DFT results

r2SCAN+rVV10 predicts that the reaction SiH3Cl → SiH3* + Cl* on dried amorphous SiO2, with strained, exposed Si and 1.4 free OH per nm² (1.45 nm² cell) (remark: one patch of a glass that a learned potential made; the slab has a lower form) has a length of the new Cl-Si bond in the product of 2.03 Å and a length of the new Si-O bond in the product of 1.62 Å. r2SCAN+rVV10 predicts that the reaction AlCl2* → AlCl* + Cl* (decomposition of an adsorbed fragment; the group's Cl moves to a surface Si atom that is two bonds from its site, and its Al atom bonds to a surface Si atom that is three or more bonds from its site) at the two atoms of one dimer (Si-AlCl2 and Si-Cl) on otherwise clean Si(001)-2×1 (2.36 nm² cell) (remark: the surface rearranged as it relaxed) has a Cl-Si bond length of the newly formed bond in the product of 2.12 Å and an Al-Si bond length of the newly formed bond in the product of 2.63 Å. r2SCAN+rVV10 gives the reaction MoCl5 → MoCl5* (in which the surface's Si-N bond parts) on amorphous Si3N4 with 4.3 NH2 and 4.3 NH per nm² (1.16 nm² cell) (remark: its edge-sharing tetrahedra may be unusually reactive; one patch of a glass that a learned potential made; the slab has a lower form) a length of the new Cl-Si bond in the product of 2.15 Å. r2SCAN+rVV10 gives the reaction SiCl4 → SiCl3* + Cl* on amorphous Si2N2O with 1.7 NH2, 3.4 OH and 3.4 NH per nm² (1.18 nm² cell) (remark: its edge-sharing tetrahedra may be unusually reactive; one patch of a glass that a learned potential made; the slab has a lower form) a length of the new Cl-Si bond in the product of 2.35 Å and a length of the new Si-O bond in the product of 1.59 Å. r2SCAN+rVV10 predicts that the reaction BCl2* → BCl* + Cl* (decomposition of an adsorbed fragment; the group's Cl moves to a surface Si atom that is two bonds from its site, and its B atom bonds to a surface Ge atom that is two bonds from its site) at the two atoms of one dimer (Si-BCl2 and Si-Cl) on otherwise clean 2×1 surface of fully strained Si0.5Ge0.5(001) on Si, in-plane strain −2.0% (in-plane supercell area 2.36 nm²) (remark: a state with two lone dangling bonds may have a lower, spin-polarized form; one random arrangement of the alloy) has a Cl-Si bond length of the newly formed bond in the product of 2.09 Å and a B-Ge bond length of the newly formed bond in the product of 2.14 Å.